Simulation summary

* clean Cu(100) surface, reaction Ru(tmm)(CO)3 → Ru(tmm)(CO)2* + CO* (Ru(tmm)(CO)3 = tricarbonyl(trimethylenemethane)ruthenium) at a full inhibitor layer of (dimethylamino)trimethylsilane (bound by SiMe3(NMe2) → SiC5H14N* + ½ H2; 2.0 per nm²), supercell area of 1.01 nm²: r2SCAN+rVV10 transition-state Ru–C distance (reacting atoms) 2.92 Å, transition-state C–Cu distance (reacting atoms) 2.98 Å
* clean Ru(0001) surface, reaction Ru(acac)2(CO)2 → Ru(acac)2(CO)* + CO* (Ru(acac)2(CO)2 = bis(acetylacetonato)dicarbonylruthenium) at a full inhibitor layer of bis(dimethylamino)dimethylsilane (bound by SiMe2(NMe2)2 → SiC6H17N2* + ½ H2; 1.9 per nm²), less one molecule per cell,, supercell area of 1.57 nm²: r2SCAN+rVV10 shorter active Ru-C distance in the transition state 1.86 Å, TS Ru···C distance, longer reacting contact 2.54 Å
* TiN(100) (clean surface), reaction RuCpEt(CO)2 → Ru(C5H5)(CO)2* + Et* (RuCpEt(CO)2 = dicarbonyl(cyclopentadienyl)(ethyl)ruthenium) at a full inhibitor layer of acetic acid (bound by AcOH → C2H3O2* + ½ H2; 5.6 per nm²), less one molecule per cell,, supercell area of 1.78 nm²: r2SCAN+rVV10 transition-state Ru–C distance (reacting atoms) 3.02 Å, transition-state C–Ti distance (reacting atoms) 3.88 Å